DFT results

- Ga8 O28 Os1 Ti7 in P1: r²SCAN (remark: the magnetic order is undecided) magnetization M 0.05 Bohr magnetons per atom
- O7 Si2 Sr3 in P2_1/c: HSE calculated smallest direct gap 5.85 eV
- Cu1 Ir1 in R-3m: r²SCAN density 16.22 g/cc, energy relative to the most stable decomposition products 67 meV per atom, cohesive energy 5.42 eV per atom, density of states at the Fermi level 0.74 per eV per atom
- Cs1 Se4 Ta2 in Pmm2: r²SCAN density 6.91 g/cc, energy relative to the most stable decomposition products -6 meV per atom, cohesive energy 4.96 eV per atom, density of states at the Fermi level 0.36 per eV per atom
- Al3 P1 S3 in Pmn2_1: r²SCAN+rVV10 magnetization M 0.00 Bohr magnetons per atom
- BaIr3O6 in C2/m: r²SCAN atomic volume 15.3 Å³ per atom
- B2 Bi2 K1 O8 Tl3 in P1: r²SCAN formation energy from the elements -1.60 eV per atom
- Ga5 Ge1 O14 Rh3 in R3: DD-r²SCANH with spin-orbit coupling lowest direct band-to-band transition energy minus band gap in DD-r2SCANH 0.18 eV
- AgGa5Se8 in P1: r²SCAN+rVV10 density 5.28 g/cc, cohesive energy 3.49 eV per atom
- Ag1 Bi1 O2 in R-3m: r²SCAN+rVV10 atomic volume 18.1 Å³ per atom
- Fe4 Si2 Zr1 in Pnnm, (121) slab: r²SCAN γ_surf 2.17 J m-2
- As2 Ge1 Si1 V2 in P-4m2: revTPSS formation energy from the elements -0.46 eV per atom
- Zn3Zr2TiN6 in P31m: HSE atomic volume 11.7 Å³ per atom
- Mn2Ru3Si in Immm, (010) surface: r²SCAN E_vac − E_F 4.64 eV
- Fe2 O11 Si4 in P-1: r²SCAN+U magnetization M 0.00 Bohr magnetons per atom
- Al3 Cd2 Cu3 Se2 Te8 Zn2 in P1: r²SCAN shear modulus μ 23 GPa, E 61 GPa
- CuPt-ordered InGaP2: r²SCAN+rVV10 density 4.50 g/cc, energy relative to the most stable decomposition products 41 meV per atom, cohesive energy 3.59 eV per atom
- Mg1 Sr1 Te2 in P2/m: r²SCAN+rVV10 magnetization M 0.00 Bohr magnetons per atom
- Al1 Cu2 In1 S3 Se1 in P1: r²SCAN+rVV10 calculated bandgap 1.04 eV
- delafossite AgScO2 in R-3m, Vac(O)[0] center: r²SCAN ΔM_tot per vacancy 0.00 μB
- H1 N2 O2 P1 Ra2 in Pnma: r²SCAN+D4 B_0 74 GPa
- Ge1 Mn1 O6 Te1 in P312: r²SCAN+U maximum on-site magnetic moment 4.35 μB, spontaneous magnetization 0.00 T, FM stabilisation energy against the most favourable competing order -4 meV per magnetic atom
- Al1 In2 Mg3 P3 S1 Se2 in Pmc2_1: r²SCAN+rVV10 density 3.50 g/cc, energy relative to the most stable decomposition products 47 meV per atom, cohesive energy 3.77 eV per atom
- Au2 C2 Ti3 in P6_3mc: r²SCAN formation energy from the elements -0.77 eV per atom